In3AlAs2Sb2 in P3m1, Se substituting for Sb (site 2 of 2), 1 in 8 by SOGGA (remark: doubtful) => substitution energy -0.49 eV
Hf2Te3 in No. 148, point defect Se_Te, 1-in-18 replacement by DFT (r2SCAN) => substitution energy -0.73 eV
Ir3MgZr2 in No. 123, point defect Pt_Ir (next to 6 Ir, 4 Mg and 4 Zr), 1-in-12 replacement by hybrid DFT (HSE06) => substitution energy -0.24 eV
As3InPd4Sr2 in No. 21, point defect Pt_Pd (site 1 of 3), 1-in-12 replacement by DFT (r2SCAN) => substitution energy 0.09 eV
Sc4Pd2AuGa in R-3m, Zn substituting for Ga, 1 in 4 by DFT (PBEsol) => substitution energy 0.58 eV
Ag3TiZn12 in No. 123, point defect In_Ag (site 1 of 2), 1-in-6 replacement by SG4 (remark: doubtful: it includes the strain energy of another functional's geometry) => substitution energy 0.90 eV
tungstenite (S2W) in No. 194, point defect Mn_W, 1-in-8 replacement by HSE06+D3(BJ) (remark: doubtful: it includes the strain energy of another functional's geometry) => substitution energy 2.99 eV
Ga4P2AsSb in P2221, Si substituting for As, 1 in 4 by DFT (PBEsol) => substitution energy 1.22 eV
Ti2In5 in P4/mbm, Zr substituting for Ti, 1 in 8 by r2SCAN+SOC (remark: doubtful: it includes the strain energy of another functional's geometry) => substitution energy -0.37 eV
AlLaPt in No. 62, point defect Ir_Pt, 1-in-8 replacement by PET-OMat-S (machine-learned potential) => substitution energy 0.57 eV
AsP3 in No. 146, point defect Si_As, 1-in-18 replacement by DFT (PBEsol) => substitution energy 0.44 eV
C2Ge3Si7 in No. 156, point defect Sb_Ge (next to 1 Ge and 3 Si), 1-in-12 replacement by DFT (r2SCAN) => substitution energy 1.21 eV